Computed values

Within r²SCAN+rVV10, YV$_{6}$Sn$_{6}$ in P6/mmm is found to have a density of 7.75 g/cm³, an energy above competing phases of -2 meV/atom, a cohesive energy of 4.51 eV/atom and a states at Fermi level of 0.31 per eV per atom.

Within r²SCAN, RuReO4 in I41md is found to have a density of 9.08 g/cm³, an energy above competing phases of 85 meV/atom, a cohesive energy of 5.59 eV/atom and a states at Fermi level of 0.53 per eV per atom.

Within r²SCAN, Zn$_{2}$(NH$_{2}$)P in C2 is found to have a density of 3.45 g/cm³.

Within PBE, SrRh in Pm$\bar{3}$m is found to have a density of 6.71 g/cm³, a cohesive energy of 3.66 eV/atom and a states at Fermi level of 0.71 per eV per atom.

Within r²SCAN, Ca$_{2}$Al$_{3}$O$_{6}$ in I$\bar{4}$3m is found to have a density of 2.35 g/cm³, an energy above competing phases of 55 meV/atom and a cohesive energy of 6.07 eV/atom.

Within r²SCAN, Mn$_{4}$FeAu in P4/mmm is found to have a density of 9.03 g/cm³, an energy above competing phases of 66 meV/atom, a cohesive energy of 3.61 eV/atom and a states at Fermi level of 0.63 per eV per atom.

KAu$_{2}$Zn$_{2}$ in P$\bar{3}$m1 was studied in r²SCAN, where its density equals 7.38 g/cm³, its cohesive energy equals 2.26 eV/atom and its states at Fermi level equals 0.31 per eV per atom.

Within PBE, ThSbAs in P4/nmm is found to have a density of 8.89 g/cm³, an energy above competing phases of -14 meV/atom, a cohesive energy of 4.97 eV/atom and a states at Fermi level of 0.358 per eV per atom.

Within r²SCAN+U, Pb$_{2}$MnTeO$_{6}$ in Fm$\bar{3}$m is found to have a density of 8.66 g/cm³ and an energy above competing phases of 25 meV/atom. Experimentally, it has a density of 8.643 g/cm³ (cubic, single crystal, X-ray density).

cubic antiperovskite K$_{3}$OCl was studied in PBE, where its density equals 1.97 g/cm³, its energy above competing phases equals 17 meV/atom and its cohesive energy equals 2.82 eV/atom.

α-PbF2 in Pnma was studied in PBE, where its density equals 8.00 g/cm³, its energy above competing phases equals 22 meV/atom and its cohesive energy equals 4.10 eV/atom. Experiment gives it a density of 8240 kg/m³ (orthorhombic, 298 K) and a cohesive energy of 244.2 kcal/mol, or 3.53 eV per atom (PbCl2 type).

Mn$_{2}$TiGe in Fm$\bar{3}$m was studied in r²SCAN, where its density equals 6.83 g/cm³, its energy above competing phases equals 160 meV/atom, its cohesive energy equals 4.03 eV/atom and its states at Fermi level equals 0.56 per eV per atom.

Within r²SCAN, KSCN in Cm is found to have a density of 1.63 g/cm³, an energy above competing phases of 66 meV/atom and a cohesive energy of 4.55 eV/atom. As measured, KSCN (orthorhombic, Pbcm) has a density of 1.886 g/cm³ (287 K).

Within PBE, Ti2FeNiSb2 in R3m (no spin) is found to have a density of 7.25 g/cm³ and a cohesive energy of 4.85 eV/atom.

Rb$_{3}$GdO$_{3}$ in P2$_{1}$3 was studied in r²SCAN, where its density equals 5.04 g/cm³, its energy above competing phases equals 170 meV/atom and its cohesive energy equals 4.03 eV/atom.

Within PBE, PdSnF6 in R-3 is found to have a density of 4.52 g/cm³, an energy above competing phases of -46 meV/atom and a cohesive energy of 3.67 eV/atom.